Calculations on Ti–N bond cleavage in TiF$_3$-NHTi(OH)$_3$ (a cluster model of an oxidized titanium nitride surface) by OH⁻ in aqueous solution (1 M etchant, +3 explicit H2O, hydrolytic cleavage) with r²SCAN-D4/SMD//B3LYP-D4 (remark: this method missed its lab check; no saddle was found, so a constrained structure stands in for it; includes the metal's uptake of water; the metal may hold too few waters; forms with a further bridge, which can be much lower, were left out) yield a Gibbs energy of the transition state relative to the separated reactants (Ti-N breaks, 25 °C) of -115.7 kJ/mol. Calculations on Ge–Ge bond oxidation in Ge(GeH$_3$)$_3$-GeH$_3$ (a germanium cluster model) by H$_2$O$_2$ in aqueous solution (microsolvated by 3 additional waters, 1 mol/L etchant, concerted oxidation) with ωB97M-V/SMD//B3LYP-D4 (remark: this method missed its lab check) yield a Gibbs energy of the transition state relative to the separated reactants (2 Ge-O bonds form, Ge-Ge breaks and O-O breaks, 25 °C) of 174.1 kJ/mol.